carbon (space group Fd-3m), substitutional aluminum atom paired with a substitutional boron atom (Al(C)–B(C))
functional: DFT-r2SCAN
donor level (+/0) above E_v: -0.19 eV
acceptor ionization energy (0/−): 1.70 eV
double acceptor level (−/2−) above E_v: 3.62 eV